Simulation summary

We ran r²SCAN on GaHf2C (R-3m) and found that its formation energy per atom is -0.85 eV atom⁻¹. When Ga5P2As2Sb (Imm2) is calculated with GFN1-xTB (tight binding), the average volume per atom is 24.3 A^3/atom. We ran LMBJ on NaRbTe (F-43m) and found that its calculated energy band gap is 3.77 eV. When CuRuLaB2 (I-4m2) is calculated with r²SCAN+rVV10, the N(E) within ~0.2 eV of EF is 0.428 states/eV per atom. We ran SevenNet-l3i5+D3(BJ) (machine-learned potential) on In7P5As2 (R3m) and found that its incompressibility is 65 GPa. We ran MS-B86bl on YScInAl (P4mm) and found that its formation energy per atom is -0.47 eV atom⁻¹. We ran MS0 on InHg2AgTeSe3 (Cm) and found that its average volume per atom is 29.9 A^3/atom. We ran optB88-vdW on tungsten phosphide (WP) (P-6m2) and found that its N(E) within ~0.2 eV of EF is 0.409 states/eV per atom, its average Fermi velocity is 6.406 10⁵ m/s and its relative energy E_rel (reference: Pnma structure) is -25.60 meV/atom. When Ir2YMgGe2 (P-3m1) is calculated with HSE12s (remark: without LO-TO splitting), the ω_max(Γ) is 355 1/cm. We ran GGA-PBEsol on SnBaNaK (F-43m) and found that its formation energy per atom is -0.32 eV atom⁻¹. When PbZnCu2Te4 (I-42m) is calculated with GGA-PBEsol, the average volume per atom is 28.7 A^3/atom. We ran GGA-PBEsol on RhMoZrHf (F-43m) and found that its formation energy per atom is -0.47 eV atom⁻¹. We ran DFT-LDA on PdMoZr2 (P4/mmm) and found that its average volume per atom is 17.5 A^3/atom. We ran PET-MAD-S 1.6 (machine-learned potential) on Zn4SeSPo2 (I-4) (+1% uniaxial strain along [110]) (remark: without LO-TO splitting) and found that its ω_max(Γ) is 270 1/cm. When ZrTiSnSe6 (P3m1) is calculated with HSE06+D3, the average volume per atom is 25.0 A^3/atom. When Cu2MgGeSe4 (I-42m) is calculated with GGA-PBEsol, the incompressibility is 64 GPa. We ran PBEsol+SOC on PdFe3B2 (Fmm2) and found that its calculated energy band gap is 0.00 eV. We ran LAK on Ge3Si (P-4m2) (under an applied pressure of 8 GPa) and found that its calculated energy band gap is 0.94 eV. We ran HSE on InCaNaF6 (P3) and found that its calculated energy band gap is 6.80 eV. When Rh6W2MoMg3 (Cmmm) is calculated with optB88-vdW, the N(E) within ~0.4 eV of EF is 0.614 states/eV per atom. We ran PET-OMat-S (machine-learned potential) on Ge3Sn3C2 (Cm) and found that its formation energy per atom is 0.56 eV atom⁻¹. We ran SevenNet-l3i5 (machine-learned potential) on Fe2PtPd (P4/mmm) (+1.6% biaxial strain in the (001) plane) (remark: without LO-TO splitting) and found that its ω_max(Γ) is 202 1/cm. When YPt2In (Fm-3m) is calculated with LDA (VWN), the N(E) within ~0.2 eV of EF is 0.450 states/eV per atom and the average Fermi velocity is 8.353 10⁵ m/s. When CdSr2O2Br2 (C2/m) is calculated with MACE-MPA-0 (machine-learned potential), the min. optical phonon freq. at Γ (imag. as negative) is 62.92 1/cm. We ran PET-MAD-S 1.6 (machine-learned potential) on GaIn3N4 (I-42m) (ε_biax = +2% in the (001) plane) and found that its strain-induced change in total energy is 5.391 meV/atom and its mean in-plane stress σ∥ (positive = tensile) is 2.921 GPa. We ran r²SCAN on AuSbSe2 (R-3m) (same cell size and shape as InSbSe2) and found that its N(E) within ~0.2 eV of EF is 0.305 states/eV per atom and its average Fermi velocity is 5.818 10⁵ m/s. When Al3SbAs2 (I-4m2) is calculated with PET-OMat-S (machine-learned potential), the min. optical phonon freq. at Γ (imag. as negative) is 69.95 1/cm. When Hf3Sn2SSe9 (P3m1) is calculated with vdW-DF2, the formation energy per atom is -0.94 eV atom⁻¹. When Cr6PdPtN2 (Fm-3m) is calculated with GGA-PBEsol, the transverse acoustic velocity vT in polycrystalline form is 4.086 km/s and the θD from elastic constants is 611.0 K. When CsNaPH (P3m1) (at 1 GPa) is calculated with QSGW, the calculated minimum direct band gap is 3.267 eV. We ran r²SCAN on Zr2Pt2GeSn (R3m) and found that its average volume per atom is 20.6 A^3/atom. Measurements on unstrained SiC (4H, P63mc) find a thermal conductivity of 345 W/(m K) (single crystal, along c, 300 K, semi-insulating). When 2H-SiC (P63mc) (+1.6% uniaxial strain along [1-100]) is calculated with GGA-PBEsol (remark: doubtful: two programs disagree under PBEsol), the lattice thermal conductivity κL along c at 300 K is 398.8 W/m·K.